Crystal & Space group & Case & Theory & Remark & Result \\
\hline
hexagonal In$_{3}$Co$_{3}$Pd$_{2}$ & P$\bar{6}$2m, no. 189 & - & vdW-DF-C09 & - & density of states within about 0.2 eV of the Fermi energy 1.285 states/eV per atom; near-E$_{F}$ spin polarization -70.66 %; maximum local spin moment 1.363 μB \\
CoNiSn & P-62m & - & hybrid DFT (HSE06) & - & density of states within about 0.2 eV of the Fermi energy 0.392 states/eV per atom \\
C15 Rh$_{2}$Eu & - & (001) biaxial strain, ε = -2.4% & PBEsol+SOC & - & density of states within about 0.2 eV of the Fermi energy 2.421 states/eV per atom; maximum local spin moment 6.357 μB; largest orbital moment magnitude on any atom 0.652 μB \\
rhombohedral NiV$_{2}$TiSi$_{2}$ & R$\bar{3}$m, no. 166 & - & optB88-vdW & - & density of states within about 0.2 eV of the Fermi energy 1.030 states/eV per atom \\
tetragonal Nb$_{3}$Se$_{2}$ & I4/mmm, no. 139 & (001) biaxial strain, ε = +3% & rev-vdW-DF2 & - & density of states within about 0.2 eV of the Fermi energy 0.506 states/eV per atom; E(ε) − E(0) 35.10 meV atom⁻¹; average of the two in-plane principal stresses (tension taken as positive) 9.334 GPa \\
cubic Ir$_{5}$Ti & F$\bar{4}$3m, no. 216 & using the TiCo$_{5}$ cell parameters & HSEsol & - & density of states within about 0.2 eV of the Fermi energy 0.588 states/eV per atom \\
tetragonal ordered IrGa$_{0.2}$Al$_{0.8}$ & P4/mmm, no. 123 & using the Co$_{5}$GaAl$_{4}$ cell parameters & DFT (r2SCAN) & - & density of states within about 0.2 eV of the Fermi energy 0.178 states/eV per atom; G$_{Hill}$ 220.9 GPa; Hill Young's modulus E$_{H}$ 581.4 GPa; single-crystal elastic constant C11 766.2 GPa; single-crystal elastic constant C12 405.3 GPa; single-crystal elastic constant C13 406.5 GPa \\
hexagonal Pd$_{2}$Ge & P$\bar{6}$2m, no. 189 & using the Ni$_{2}$Ge cell parameters & hybrid DFT (HSE06) & doubtful: it relaxed to a cell whose proportions differ from the given one's by over 8% & density of states within about 0.2 eV of the Fermi energy 0.136 states/eV per atom \\
rhombohedral TiSrSb$_{2}$ & R$\bar{3}$m, no. 166 & - & hybrid DFT (HSE06) & - & density of states within about 0.2 eV of the Fermi energy 0.185 states/eV per atom; avg. Fermi velocity v$_{F}$ 5.684 10⁵ m/s \\
In2GaP2As & I4mm & - & OFR2 & - & density of states within about 0.2 eV of the Fermi energy 0.522 states/eV per atom \\
orthorhombic CrV$_{2}$Si$_{6}$ & C222, no. 21 & (100) biaxial strain, ε = +3% & OFR2 & - & density of states within about 0.2 eV of the Fermi energy 0.625 states/eV per atom \\
tetragonal CoRhSr$_{2}$Si$_{2}$ & P$\bar{4}$m2, no. 115 & - & revTPSS & - & density of states within about 0.2 eV of the Fermi energy 0.511 states/eV per atom \\
CrCo2PdN & P4/mmm & +2.4% uniaxial strain along [001] & MS1 & - & density of states within about 0.2 eV of the Fermi energy 0.632 states/eV per atom; near-E$_{F}$ spin polarization 11.72 %; maximum local spin moment 2.732 μB; E(ε) − E(0) 4.531 meV atom⁻¹; applied uniaxial stress (σ > 0 for tension) 4.464 GPa \\
tetragonal Ni$_{4}$PtCoMn$_{4}$ & P4/m, no. 83 & (001) biaxial strain, ε = +1% & optB86b-vdW & not the ground state & density of states within about 0.2 eV of the Fermi energy 1.021 states/eV per atom; near-E$_{F}$ spin polarization 29.23 %; maximum local spin moment 3.009 μB \\
trigonal Ti$_{3}$Se$_{2}$Te$_{4}$ & P$\bar{3}$m1, no. 164 & using the Zr$_{3}$Se$_{2}$Te$_{4}$ cell parameters & r2SCAN+D3(BJ) & - & density of states within about 0.2 eV of the Fermi energy 0.491 states/eV per atom; G$_{Hill}$ 12.81 GPa; Hill Young's modulus E$_{H}$ 28.34 GPa; single-crystal elastic constant C11 59.71 GPa; single-crystal elastic constant C12 6.97 GPa; single-crystal elastic constant C13 2.07 GPa \\
tetragonal SnIn$_{7}$Ba$_{2}$ & P$\bar{4}$m2, no. 115 & at 1 GPa & DFT-PBEsol & doubtful & density of states within about 0.2 eV of the Fermi energy 0.278 states/eV per atom \\
SrNiCuSi & R3m & - & DFT (LDA) & - & density of states within about 0.2 eV of the Fermi energy 0.465 states/eV per atom; avg. Fermi velocity v$_{F}$ 5.578 10⁵ m/s \\
trigonal Ga$_{2}$Pd$_{4}$Mg$_{3}$ & P$\bar{3}$m1, no. 164 & +2.4% biaxial strain parallel to (0001), zero out-of-plane strain & hybrid DFT (HSE06) & doubtful & density of states within about 0.2 eV of the Fermi energy 0.299 states/eV per atom; E(ε) − E(0) 14.18 meV atom⁻¹ \\
beta-manganese monoboride & - & (010) biaxial strain, ε = +0.75% & SCAN & - & density of states within about 0.2 eV of the Fermi energy 0.221 states/eV per atom; near-E$_{F}$ spin polarization -30.36 %; maximum local spin moment 2.307 μB \\
tetragonal HfNi$_{2}$Ge$_{2}$ & I4/mmm, no. 139 & - & DFT (LDA) & - & density of states within about 0.2 eV of the Fermi energy 0.563 states/eV per atom \\
RhGe & Pnma & +0.75% shear strain between [010] and [001] & DFT (LDA) & - & density of states within about 0.2 eV of the Fermi energy 0.482 states/eV per atom \\
hexagonal AgLuSi & P$\bar{6}$2m, no. 189 & - & SCAN & - & density of states within about 0.2 eV of the Fermi energy 0.137 states/eV per atom \\
tetragonal Pd$_{4}$YCaSi$_{2}$P$_{2}$ & P4mm, no. 99 & - & HSE12 & - & density of states within about 0.2 eV of the Fermi energy 0.259 states/eV per atom \\
rhombohedral Ga$_{2}$ZnCuZr$_{4}$ & R$\bar{3}$m, no. 166 & - & vdW-DF3-opt1 & - & density of states within about 0.2 eV of the Fermi energy 0.771 states/eV per atom \\